Calculated properties

| compound | case | method | remark | result |
|---|---|---|---|---|
| hexagonal 2H-MoTe<sub>2</sub> (P63/mmc) with Te sites 2.08% occupied by N (5.4×10²⁰ dopants/cm³) | bulk layered crystal, periodic array of neutral dopants, at the undoped r2SCAN+rVV10 lattice, no spin-orbit coupling | LAK on r2SCAN+rVV10 geometries | not checked against measurements; its carriers are neither clearly free nor bound | separation of the K conduction valley above the conduction band edge in the pristine host 0.172 eV; doping-induced change in the separation of the K conduction valley from the CB minimum -0.112 eV; undoped-host depth of the valence-band extremum at K below the valence-band edge 0.025 eV |
| hexagonal 2H-MoTe<sub>2</sub> (P63/mmc) with Mo sites 4.17% occupied by Os (5.4×10²⁰ dopants/cm³) | bulk layered crystal, periodic array of neutral dopants, at the undoped r2SCAN+rVV10 lattice, site symmetry mm2, no spin-orbit coupling | HSE06 on r2SCAN+rVV10 geometries | not checked against measurements | separation of the K conduction valley above the conduction band edge in the pristine host 0.176 eV; doping-induced change in the separation of the K conduction valley from the CB minimum -0.026 eV; undoped-host depth of the valence-band extremum at K below the valence-band edge 0.052 eV; doping-induced change in the K valence valley depth beneath the valence band top -0.001 eV |
| hexagonal 2H-MoTe<sub>2</sub> (P63/mmc) with Te sites 2.08% occupied by C (5.4×10²⁰ dopants/cm³) | bulk layered crystal, periodic array of neutral dopants, at the undoped r2SCAN+rVV10 lattice, no spin-orbit coupling | r2SCAN on r2SCAN+rVV10 geometries | not checked against measurements | separation of the K conduction valley above the conduction band edge in the pristine host 0.139 eV; doping-induced change in the separation of the K conduction valley from the CB minimum -0.038 eV; undoped-host depth of the valence-band extremum at K below the valence-band edge 0.071 eV; doping-induced change in the K valence valley depth beneath the valence band top -0.081 eV |